{"formula": "thallium thorium telluride (Tl2ThTe3)", "sg": "No. 12", "case": "temperature: 300, doping: 20", "xc": "a constant relaxation time in r2SCAN with spin-orbit coupling", "thermopower at 300 K for electron doping of 10²⁰ cm⁻³ within the constant scattering time approximation [uV/K]": -237, "p-type Seebeck coefficient S (CRTA, p = 10²⁰ cm⁻³, T = 300 K) [uV/K]": 58}